Calculated properties

| Formula | Space group | Theory | Remark | ω$_{max}$(Γ) [cm-1] |
|---|---|---|---|---|
| Bi$_{2}$Pd$_{4}$Sr | P4$_{2}$/mnm, No. 136 | PET-OMat-S (machine-learned potential) | without LO-TO splitting | 160 |
| RuMo$_{2}$V$_{3}$ | P4/mmm, No. 123 | MACE-MPA-0 (machine-learned potential) | without LO-TO splitting | 324 |